DFT results

rhombohedral LaAlO3 (R-3c), N on O's site next to interstitial H, in its lowest form at each charge | r²SCAN (remark: rough, as the host's stress is far from linear; the pair may not be bound; not checked against measurements) | lowest eigenvalue of the elastic dipole tensor in charge state -2, with the Fermi level at the VBM (positive for lattice expansion): 3.6 eV | intermediate principal component of the defect elastic dipole in charge state -2, Fermi energy at the valence-band maximum, positive for a defect that expands the host: 14.2 eV | highest elastic dipole principal value for the defect with charge -2, Fermi level at the top of the valence band (expansion positive): 18.6 eV
gas-phase dissociative electron attachment e⁻ + Y(NH2)(NMe2)2 → Y(NH2)(NMe2) + NMe2⁻ | ωB97M-V//ωB97X-D3(BJ) (remark: not checked against measurements) | thermodynamic threshold (T = 0 K): 3.15 eV
initially bare NiSi(010), in the setting Pnma, whose b is the shortest axis, after adsorbing 7.1 N per nm², reaction N(g) → N(surface), 1.13 nm² cell | rev-vdW-DF2//r²SCAN+rVV10 (remark: not checked against measurements; a rebuilt layer, which a real surface needn't reach; the starting surface has a lower form) | average reaction energy from zero to this coverage: -6.19 eV
α-cristobalite SiO2(101) with 4.9 single silanols per nm², reaction Y-O-H* + SiCl4 → Y-O-SiCl3* + HCl (next cycle's ligand exchange; following O-H* + YCp3 → O-Y(C5H5)2* + CpH and then O-Y(C5H5)2* + H2O → O-Y(C5H5)(OH)* + CpH and then O-Y(C5H5)(OH)* + H2O → O-Y(OH)2* + CpH; the grafted Y is bonded to three O and one OH of the surface), 1.63 nm² cell | r²SCAN+rVV10 (remark: a surface group had already gained or lost an atom, unlike in the equation; the starting fragment isn't quite the equation's) | position of the slab's highest filled level on the vacuum scale prior to the reaction step: -6.86 eV | E_LUMO of the slab vs. vacuum (before the step): -1.23 eV | vacuum-referenced highest occupied level of the reacted slab once any volatile product has desorbed: -7.52 eV | energy of the slab's lowest unoccupied state relative to the vacuum level after reaction and removal of any gas-phase product: -1.45 eV
tetragonal strontium titanate (I4/mcm), osmium-for-titanium substitution, charge -1, spin 1/2, about C4h symmetry, nucleus: O with 1 Ti at 1.85 Å, 1 Os at 2.02 Å and 4 Sr at 2.77 to 2.80 Å, 2.02 Å from the atom with the most spin, mean of 2 alike | PBEsol on HSE06 geometries (remark: some of the distortion may be the host's own) | a_iso(¹⁷O): -0.18 MHz | anisotropic part b of the ¹⁷O hyperfine interaction (A∥ = a_iso + 2b): 0.61 MHz | oxygen-17 quadrupole coupling constant (QCC): -2.93 MHz | net unpaired spin inside the atomic Voronoi polyhedron: 0.007 electrons
β-Si3N4(0001) with NH2 and NH coverages of 6.0 and 6.0 nm⁻², band of the antisymmetric C-H stretch of CH3 bonded to C (2 modes per cell) at the reacting site after the step N-H* + Si(nPr)(OMe)3 → N-Si(nPr)(OMe)2* + MeOH, 1.5 nm² cell | r²SCAN+rVV10 (remark: the product may have lower forms) | average interatomic distance in the bonds that stretch: 1.095 Å | k_∥ (Cartesian, interatomic, along the bond): 29.4 eV/Å²
N_O-F complex near the a-HfO2/a-In2O3 interface, 2.3 Å into the amorphous In2O3 from interface 1 | r²SCAN (remark: one site in one model; includes a wider rearrangement of the stack; its depth differs with its charge; not checked against measurements) | energy released on binding a free F atom, with the defect in charge state +5 both before and after: 3.79 eV
theta-alumina, iron at an interstitial site, in the lowest form on its migration path | PBEsol (remark: a rival form or path lies close; not checked against measurements) | relaxation volume ΔV_rel of the +3 charge state, Fermi energy at the valence band edge: 15.9 Å³ | relaxation volume in charge state +3 with the Fermi level at the conduction band minimum: 37.5 Å³